Calculated properties

## Zr₆SeS₃ in Amm2
r²SCAN+rVV10 results
remark: doubtful: it includes the strain energy of another functional's geometry
energy of mixing from Zr3Se2 and Zr3S2 in the I4/mmm structure: 11.78 meV/atom

## Zr6Se3S in Amm2
OFR2 results
remark: doubtful: it includes the strain energy of another functional's geometry
energy of mixing from Zr3Se2 and Zr3S2 in the I4/mmm structure: 8.564 meV/atom